DFT results

Mo((CH3)3CN)2(N(CH3)2) adsorbed on Mo(110)
functional: rev-vdW-DF2
nearest-neighbour distance from adsorbate Mo to surface Mo: 2.43 Å
minimum adsorbate–surface N–Mo distance: 2.10 Å
longest C–C bond in the adsorbed species: 1.54 Å
d_max(Mo-N) within the adsorbate: 2.17 Å
d_max(C-N) within the adsorbate: 1.50 Å

Mo(HBr)NBr2 adsorbed on the Mo/N-terminated (001) surface of β-Mo2N
functional: rev-vdW-DF2
remark: a bond is so stretched that an adsorbate may be little more than its pieces; some starts fell apart, so it may be short-lived
nearest-neighbour distance from adsorbate Mo to surface Mo: 2.71 Å
minimum adsorbate–surface Br–Mo distance: 2.66 Å
minimum adsorbate–surface N–Mo distance: 2.06 Å
intra-adsorbate Br–H bond length: 1.52 Å
d_max(Mo-Br) within the adsorbate: 2.62 Å
intra-adsorbate Mo–N bond length: 1.72 Å